Calculated properties

Ba3SiBr2 (space group C2/m) | r2SCAN+rVV10 | calculated VBM–CBM gap 0.22 eV
orthorhombic Zn2Cd3TeSe4 (space group Imm2, orthorhombic) | DFT-HSE06 | calculated VBM–CBM gap 1.27 eV
cubic CoSi64 (space group P-43m, cubic) | DFT-HSE06 | calculated VBM–CBM gap 0.00 eV
cubic InCuRhSc (space group F-43m, cubic) | DFT-r2SCAN | calculated VBM–CBM gap 0.00 eV
tetragonal TiCaO3 | GW (G0W0 from r2SCAN) | calculated VBM–CBM gap 4.11 eV; vs measured: TiCaO3 (perovskite, Pnma): band gap 3.49 eV (commercial sample)
trigonal Au2CaBaAs2 (space group P-3m1, trigonal) | DFT-HSE06 | calculated VBM–CBM gap 0.00 eV
MgCrF4 (space group C2/c) | r2SCAN+U | calculated VBM–CBM gap 2.89 eV
orthorhombic U2O9P2 (space group Cmce, orthorhombic) | DFT-HSE06 | calculated VBM–CBM gap 3.55 eV
trigonal PdFe2Ba3O9 (space group P-3m1, trigonal) | DFT-HSE06 | calculated VBM–CBM gap 0.00 eV
Na2OsCl6 (space group R-3) | r2SCAN+rVV10 | calculated VBM–CBM gap 0.45 eV
NaCuPd2F8 (space group P-1) | DFT-r2SCAN | calculated VBM–CBM gap 0.40 eV
Cs2Pa3OsO12 (space group R-3m) | DFT-r2SCAN | calculated VBM–CBM gap 0.00 eV
cubic InNiNb (space group F-43m, cubic) | DFT-r2SCAN | calculated VBM–CBM gap 0.26 eV
orthorhombic RhNbSe4 (space group Pmn21, orthorhombic) | r2SCAN+rVV10 | calculated VBM–CBM gap 0.05 eV
monoclinic CuAg3F7 (space group Cm, monoclinic) | DFT-HSE06 | calculated VBM–CBM gap 0.09 eV
monoclinic Co2SrCl6 (space group C2/c, monoclinic) | r2SCAN+U+rVV10 | calculated VBM–CBM gap 3.36 eV
tetragonal IrRu2ScC (space group P4/mmm, tetragonal) | DFT-HSE06 | calculated VBM–CBM gap 0.00 eV
SrPuO2I (space group P21/m) | r2SCAN+rVV10 | calculated VBM–CBM gap 0.99 eV
orthorhombic Ti6PdN4 (space group Cmcm, orthorhombic) | DFT-HSE06 | calculated VBM–CBM gap 0.00 eV
Cs3Li2ScBr8 (space group P-3m1) | DFT-HSE06 | calculated VBM–CBM gap 3.52 eV
hexagonal YCeH2I4 (space group P-6m2, hexagonal) | DFT-HSE06 | calculated VBM–CBM gap 3.52 eV
triclinic V2O3F3 (space group P1, triclinic) | r2SCAN+U | calculated VBM–CBM gap 1.02 eV
Zr2ON2 (space group P1) | DFT-HSE06 | calculated VBM–CBM gap 2.74 eV
orthorhombic In5AuRh6 (space group Cmmm, orthorhombic) | DFT-HSE06 | calculated VBM–CBM gap 0.00 eV